Simulation summary

Within PET-OMat-S (machine-learned potential), a cubic palladium diselenide(001) slab (Pa-3, #205) (film 12.5 angstroms in thickness) is found to have an E_surf of 0.20 J/m2.
an orthorhombic W5Mo(010) slab (Cmmm, #65) (film 9.0 angstroms in thickness) was studied in r2SCAN+SOC (remark: doubtful: it includes the strain energy of another functional's geometry), where its E_surf equals 3.47 J/m2.
The (111) surface of NiSi2 (Fm-3m) (12.4 Å film) was studied in LDA (remark: doubtful: it includes the strain energy of another functional's geometry), where its E_surf equals 1.38 J/m2.
Within WC, a tetragonal ordered InP0.6As0.4(100) slab (I-4m2, #119) (film 8.6 angstroms in thickness) (remark: doubtful: it includes the strain energy of another functional's geometry) is found to have an E_surf of 0.63 J/m2.
a trigonal CoAgAl(11-20) slab (P3m1, #156) (film 4.2 angstroms in thickness) was studied in PBE, where its E_surf equals 1.24 J/m2.
Within PBE, a monoclinic IrPtSi2(010) slab (P21/m, #11) (film 3.6 angstroms in thickness) is found to have an E_surf of 1.36 J/m2.
a tetragonal RuRhCo2(110) slab (P4/mmm, #123) (film 3.7 angstroms in thickness) was studied in MACE-MPA-0 (machine-learned potential), where its E_surf equals 2.31 J/m2.
an orthorhombic Nb2CrMnP2(100) slab (Pmn21, #31) (film 5.3 angstroms in thickness) was studied in MACE-MPA-0 (machine-learned potential), where its E_surf equals 2.10 J/m2.
Within LDA, a monoclinic MnPd4Zn(010) slab (P21/m, #11) (film 8.3 angstroms in thickness) (remark: not the ground state; doubtful: it includes the strain energy of another functional's geometry) is found to have an E_surf of 2.07 J/m2.
The (11-20) surface of WSiC2 (P3m1) (7.7 Å film) was studied in PET-OMat-S (machine-learned potential), where its E_surf equals 1.82 J/m2.
Within SevenNet-l3i5 (machine-learned potential), an anti-CdI2-type dititanium oxide(11-20) slab (film 6.0 angstroms in thickness) is found to have an E_surf of 1.33 J/m2.
Experiment gives SiO2 (quartz, P3121) a mean surface energy of 0.78 J/m² (powder). Within optB88-vdW, the (0001) surface of α-quartz SiO2 (P3121) (11.0 Å film) (remark: doubtful: it includes the strain energy of another functional's geometry) is found to have an E_surf of 2.40 J/m2.
an orthorhombic Ti2PtNiSi2(100) slab (Pmn21, #31) (film 7.4 angstroms in thickness) was studied in LDA (remark: doubtful: it includes the strain energy of another functional's geometry), where its E_surf equals 2.75 J/m2.
Within WC, a monoclinic CoNiGeSi(100) slab (P21, #4) (film 9.1 angstroms in thickness) (remark: doubtful: it includes the strain energy of another functional's geometry) is found to have an E_surf of 1.24 J/m2.
The (100) facet of matlockite (PbFCl) (P4/nmm, #129) (film 6.1 angstroms in thickness) was studied in RPBE, where its E_surf equals 0.30 J/m2.
Within LDA, a tetragonal BaPtSi3(100) slab (I4mm, #107) (film 8.8 angstroms in thickness) (remark: doubtful: it includes the strain energy of another functional's geometry) is found to have an E_surf of 1.08 J/m2.
Within MACE-MPA-0 (machine-learned potential), a trigonal CdHgZnTe3(11-20) slab (P3m1, #156) (film 4.5 angstroms in thickness) is found to have an E_surf of 0.11 J/m2.
a trigonal CaInAl2As(11-20) slab (P3m1, #156) (film 8.8 angstroms in thickness) was studied in PET-OMat-S (machine-learned potential), where its E_surf equals 0.39 J/m2.
a matlockite-type barium hydride chloride(100) slab (film 11.1 angstroms in thickness) was studied in PET-OMAD-S (machine-learned potential), where its E_surf equals 0.47 J/m2.
Within r2SCAN+rVV10, a tetragonal GaBP2(100) slab (P-4m2, #115) (film 15.8 angstroms in thickness) (remark: doubtful: it includes the strain energy of another functional's geometry) is found to have an E_surf of 1.15 J/m2.
Within r²SCAN, the (0001) surface of β-Sn3N4 (P63/m) (3.4 Å film) is found to have an E_surf of 0.99 J/m2.
an orthorhombic ordered Sn0.5Si0.5O2(010) slab (Cmmm, #65) (film 9.7 angstroms in thickness) was studied in LAK (remark: doubtful: it includes the strain energy of another functional's geometry), where its E_surf equals 1.55 J/m2.
a tetragonal ordered Sn0.5Ge0.5O2(001) slab (I41/a, #88) (film 8.0 angstroms in thickness) was studied in MS2 (remark: doubtful: it includes the strain energy of another functional's geometry), where its E_surf equals 0.87 J/m2.
Within SevenNet-l3i5 (machine-learned potential), a hexagonal titanium monosulfide(11-20) slab (P-6m2, #187) (film 6.5 angstroms in thickness) is found to have an E_surf of 1.36 J/m2.